First-principles data

Within r2SCAN, orthorhombic Sc<sub>6</sub>AlGa<sub>3</sub>N<sub>10</sub> [Amm2] is found to have a density of 5.058 g/cc, a mean nearest-neighbor separation of 2.139 Å, a unit-cell edge length a of 4.402 Å, a lattice constant b of 4.402 Å, a c of 21.89 Å and an average distance between Ga and its 6 nearest neighbours of 2.196 Å.

Within r2SCAN, tetragonal Ti<sub>2</sub>Ru<sub>2</sub>IrRhAl<sub>2</sub> [I4mm] is found to have a density of 9.629 g/cc, a mean nearest-neighbor separation of 2.609 Å, a unit-cell edge length a of 4.316 Å, a c of 11.98 Å, an average distance between Rh and its 14 nearest neighbours of 2.812 Å and an average distance between Ir and its 14 nearest neighbours of 2.812 Å.

Within PBE, GaSc3O6 [R3] is found to have a density of 4.343 g/cc, a mean nearest-neighbor separation of 2.029 Å, a unit-cell edge length a of 5.297 Å, a c of 14.19 Å and an average distance between Sc and its 6 nearest neighbours of 2.141 Å.

orthorhombic HfTa<sub>3</sub>Se<sub>3</sub>O<sub>5</sub> [Pmm2] was studied in PBEsol, where its density equals 9.167 g/cc, its mean nearest-neighbor separation equals 2.152 Å, its unit-cell edge length a equals 3.203 Å, its lattice constant b equals 6.627 Å, its c equals 8.862 Å and its average distance between O and its 3 nearest neighbours equals 2.083 Å.